{"formula": "Zn and Si co-doped wurtzite GaN (8.33% and 8.33% of cation sites, respectively)", "case": "(0001) layer biaxially strained by 0%, one Ga₄₀Zn₄Si₄N₄₈ quasirandom cell, no configurational averaging", "xc": "r²SCAN", "remark": "not checked against measurements", "lattice constant a [Å]": 3.169, "lattice constant c [Å]": 5.168}
{"formula": "amorphous SiO2 with 4.1 Si-CH3 per nm²", "case": "surface Si atom (bonded to 3 O, and to Cl of the adsorbate; 1.2 Å below the adsorbate-free surface's top heavy atom) beside reacted Cl2 (split into CH3Cl (with CH3 from the slab, with no bond to the surface) and Cl (on Si)), coverage 0.69 per nm²", "xc": "HSE06 ΔSCF on r2SCAN+rVV10 geometries", "remark": "its lab check passed, but had no case like this; one small patch, and a learned potential made the glass; other products may be lower", "core-level Si 2p3/2 binding energy (from the vacuum level of the adsorbate-free surface, calibrated to one measured line) [eV]": 108.39, "core-level Si 2p3/2 binding-energy shift (relative to the substrate's own line) [eV]": 0.28}
{"formula": "an N vacancy near the interface of Si3N4 on Si(001)", "case": "2.1 Å into the amorphous Si3N4 from interface 1, total charge +2, reaction: H in the N vacancy → the vacancy + H on a nearby anion", "xc": "r2SCAN + harmonic transition-state theory", "remark": "one path at one site in one model; the products have a lower arrangement; only H's modes are counted; no tunnelling; not checked against measurements", "kinetic isotope effect on the reverse rate, hydrogen over deuterium (at 125 °C)": 4.9, "kinetic isotope effect on the reverse rate, hydrogen over deuterium (at 400 °C)": 2.6}
{"formula": "a-InGaZnO (In:Ga:Zn = 1:4:1)", "case": "O atom (bonded to 1 In and 2 Ga; 3.60 Å from the defect) at interstitial H (charge -1; as H on metal; nearest metals Zn at 1.6 Å, Ga at 1.8 Å, Ga at 2.7 Å, Ga at 3.4 Å and Ga at 3.4 Å)", "xc": "r²SCAN", "remark": "not checked against measurements; a learned potential made the glass; usually not the lowest form at this charge; without the cell's charged background, about 0.2 eV higher per unit of positive charge; with the core hole its sign may differ", "initial-state O 1s binding-energy shift (relative to its element's mean in the defect-free film) [eV]": -0.24, "initial-state O 1s binding-energy shift (relative to the same atom without the defect) [eV]": -0.01}
{"formula": "a-InGaZnO (In:Ga:Zn = 1:3:6)", "case": "Zn atom (bonded to 4 O at 1.96 to 2.03 Å), pristine, quenched model 3", "xc": "r²SCAN", "remark": "such values missed their lab check; a learned potential made the glass", "quadrupole coupling C_Q of ⁶⁷Zn [MHz]": 19.3, "field-gradient asymmetry η": 0.82}
{"formula": "w-AlN:La with La at 33.3% of cation sites", "case": "(0001) layer biaxially strained by +3%, one Al₃₂La₁₆N₄₈ quasirandom cell, no configurational averaging", "xc": "r²SCAN", "remark": "not checked against measurements", "lattice constant a [Å]": 3.488, "lattice constant c [Å]": 5.268}
{"formula": "Si(100)-2×1 with the dangling bond of every dimer atom saturated by one F", "case": "etch step (*Si)2(*SiF)CF + HF(g) → (*Si)(*SiF)CHF + *SiF (HF breaking the C-Si back bond; C in place of the reacting Si atom), simulation cell of 1.18 nm²", "xc": "RPBE//r2SCAN+rVV10", "remark": "r2SCAN+rVV10 missed its lab check on barriers", "activation barrier (from the adsorbed state) [eV]": 1.74, "transition-state energy (relative to the separated reactants) [eV]": 1.75, "reverse barrier [eV]": 2.06}
{"formula": "clean Ir(111)", "case": "C atom (in C14H17Ru; bonded to 2 H and C, and to Ir of the surface) of the adsorbed product of the step Ru(EtCp)2 → C14H17Ru* + H* (Ru(EtCp)2 dissociates at a C-H bond of an ethyl's CH3), surface coverage 0.98 nm⁻²", "xc": "r2SCAN ΔSCF on r2SCAN+rVV10 geometries", "remark": "its lab check passed, but had no case like this; the product may have lower forms", "core-level C 1s binding energy (from the Fermi level, calibrated to one measured line) [eV]": 283.11}
{"formula": "F segregated at the Σ5 (210)[001] symmetric tilt grain boundary in fcc Cu", "case": "area per solute atom of 0.86 nm²", "xc": "RPBE", "remark": "the same calculation in r2SCAN missed its lab check", "segregation energy from a substitutional site in bulk Cu (negative if bound) (most stable site) [eV]": -0.97}
{"formula": "gaseous VO(NH2)3⁺", "case": "doublet, cation of: triamidooxovanadium", "xc": "ωB97X-D3(BJ)", "zero-point energy [eV]": 2.178}
{"formula": "the reaction AlCpCl* → Al(Cp)* + Cl* on Al-terminated RuAl(100)", "xc": "rev-vdW-DF2", "remark": "this method puts whole depositions too far uphill", "reaction energy (each species adsorbed separately) [eV]": 0.33}
{"formula": "H-transfer step from adsorbed CCHCHCHCHCC to the Mo(110) surface, CCHCHCHCHCC* → CCCHCHCHCC* + H*", "xc": "optB88-vdW//rev-vdW-DF2", "remark": "the same calculation in rev-vdW-DF2 missed its lab check", "activation barrier from the adsorbed reactant [eV]": 1.02}